Computed values

Calculations on a cobalt interstitial (Coᵢ) in bixbyite Sc₂O₃ (with the pure elements as reservoirs) with DFT-HSE06 (remark: a lower state may be missing; a hybrid suits this metal reservoir poorly; not checked against measurements) yield a formation energy (charge -2, Fermi level at VBM) of 15.32 eV.

Calculations on the aqueous cleavage of the Si-H bond of Si(SiH3)(OH)2-H (a cluster model of silicon) by F⁻ with NH4⁺ (3 further explicit waters, etchant at 1 mol/L, its parts already together, associative path) with ωB97M-V/SMD//B3LYP-D4 (remark: this method missed its lab check) yield an activation free energy at 25 °C (largest rise from the reactants or any earlier minimum) of 64.1 kJ/mol and a log10 of the pseudo-first-order Eyring rate constant per bond in s⁻¹ at 25 °C and 1 mol/L preassociated etchant of 1.6.

Calculations on self-trapped holes (a peroxide at charge +2) in amorphous InGaZnO4 of low density (5.53 g/cm³) (on atoms within a few Å of an O site at the top of the valence band, originally bonded to Ga at 1.95 Å, Zn at 1.97 Å, Zn at 2.04 Å, Zn at 2.08 Å, Fermi level at the conduction band minimum, against the perfect film) with HSE06 (relaxed in HSE06) (remark: a learned potential made the glass; not checked against measurements, and a related check on crystals missed; one site in one model) yield an E_f (q = +2) of 2.68 eV.

Calculations on a shorted capacitor of wurtzite Ga0.67Sc0.33N (0001) between N-ended VN(111) electrodes (8 cation planes thick, ordered alloy with zigzag chains of the rarer cation, rock-salt VN strained to fit the film, abrupt single-domain model) with spin-polarized r²SCAN+rVV10 on geometries relaxed without spin (remark: the same calculation in HSE06 missed its lab check; an electrode reconstructed) yield an electron barrier height for polarization directed away from the interface of 2.66 eV, an E_C − E_F at the interface that the polarisation points towards of 2.32 eV, a Φ_p (P pointing away from the interface) of 0.79 eV and a Φ_p (P pointing toward the interface) of 1.13 eV.

With r²SCAN+rVV10, we obtain for perovskite NaTaO3 ((110) film at -2% biaxial strain, space group Pnma) (remark: not checked against measurements) a fractional contribution of oxygen to the valence band edge of 0.98, a tantalum character of the conduction-band-edge states of 0.95 and an oxygen character of the conduction-band-edge states of 0.05.

With optB88-vdW//rev-vdW-DF2, we obtain for N₂H₄* → NH₂NH* + H* on EtCp-precovered Ir(211) (1.6 EtCp/nm²) (1.82 nm² cell) (remark: the same calculation in rev-vdW-DF2 missed its lab check on clean surfaces' barriers) an activation barrier relative to the adsorbed reactant of 0.61 eV and an E_TS − E(separately adsorbed products) of 1.30 eV.

Calculations on Mn_3 cluster on 1L-MoSe₂ (unreacted with the surface) with rev-vdW-DF2 (remark: the same calculation in r2SCAN+rVV10 missed its lab check; rests on an intact structure that is metastable against reacting with the surface) yield a ΔE(upright or heaped − flat-lying) of -0.35 eV.

Calculations on a substitutional bismuth impurity at the nitrogen site (Bi_N) in trigonal Nb₂N (P3̄1m) (the lowest of the inequivalent sites) with optB86b-vdW on r²SCAN geometries (remark: not checked against measurements) yield a solution energy of Bi relative to bulk Bi and N₂ of 10.66 eV.

Calculations on the reaction Rh(cod)(Cp)* → Rh(cyclo[CCHCHCHCH])(cod)* + H* on Rh(211) precovered with 7.3 CO per nm² (1.78 nm² cell, cod: 1,5-cyclooctadiene) with harmonic transition-state theory on rev-vdW-DF2 (remark: this method missed its lab check on clean surfaces' barriers; an adsorbate's ring lies on the surface, and has nearly left its metal; may be too fast, as any rise to the separated fragments isn't counted) yield a log10 of the forward rate constant in s⁻¹ at 200 °C of 3.5, a log10 of the forward rate constant in s⁻¹ at 300 °C of 5.1 and a log10 of the forward rate constant in s⁻¹ at 400 °C of 6.3.

With r²SCAN+rVV10, we obtain for perovskite CaTiO3 with 1 Ga for Ti and 1 Ta for Ti in 8 formula units (lowest arrangement found, stress-free, space group P1, pseudocubic axes a ≤ b ≤ c) (remark: not checked against measurements) a unit-cell dimension a of 3.813 Å, a unit-cell edge length b of 3.824 Å, a c-axis lattice constant of 3.826 Å, a cell volume per formula unit of 55.77 Å³, an average cation–anion–cation bond angle between linked octahedra of 153.7 ° and a max. cell-angle deviation from 90° of 1.0 °.

Calculations on one Ne atom in amorphous SnO2 (at one cell's lowest site, centred 2.7 Å from the nearest atom of the undisturbed glass, closest contact Ne to O 2.73 Å, at rest) with r²SCAN+rVV10 (remark: a learned potential made the glass) yield a net Bader charge of the neon atom of -0.03 e, a largest shift in position of a host atom of 0.04 Å and a glass strain energy of 0.01 eV.

Calculations on a surface Mo atom (bonded to 10 Mo, and to 2 C of the adsorbate; 0.2 Å above the adsorbate-free surface's top heavy atom) beside intact adsorbed HfCp(NMe2)3 on bare Mo(110) (coverage 0.89 per nm²) with r²SCAN on r²SCAN+rVV10 geometries (remark: partly dissociated, with a bond stretched by over 18%) yield a Bader charge on Mo in the ground state of 0.22 e and a Bader charge of Mo with the core hole (hole charge included) of -0.21 e.

With DFT-HSE06, we obtain for near-interfacial V_N (Cl added) in Si₃N₄/Si(001) (0.1 Å into the Si from interface 1) (remark: one site in one model; a metastable level; this method missed its lab check) a (+2/+1) charge transition level above the Si VBM of 0.24 eV.

Calculations on the reaction Si-O + H2 → Si-H + H-O of one molecule with one Si-O bond in amorphous La2Si2O7 (lowest found in a search over such bonds) with r²SCAN on r²SCAN+rVV10 geometries (remark: the same calculation in r2SCAN+rVV10 missed its lab check on reaction energies; a learned potential made the glass; the search is unsure in glasses with a metal) yield an overall reaction energy from the free gas molecule and guest-free glass to the product (negative if downhill) of 0.50 eV.

With HSE06-D3(BJ)//r²SCAN+rVV10, we obtain for the reaction SiHCl2* → SiCl2* + H* (decomposition of an adsorbed fragment; the group's H moves to a surface Si atom that is three or more bonds from its site, and its Si atom bonds to a surface Si atom that is bonded to its site) at neighbouring atoms of two dimers in one row (Si-SiHCl2 and Si-H) on otherwise clean silicon (001)-(2×1) surface (2.36 nm² cell) (remark: not checked against measurements; the reference surface isn't in its lowest form; the reference surface relaxed to a lower form) a reaction energy ΔE of -0.66 eV and a ΔE to the best-site product found of -0.79 eV.

With DFT-r2SCAN, we obtain for cubic CdTe (F4̄3m) (in compression along [111], other stresses relaxed) an interatomic distance of the most elongated Cd-Te neighbor pair at 22% strain in compression of 2.856 Å and an interatomic distance of the most elongated Cd-Te neighbor pair at 24% strain in compression of 2.867 Å.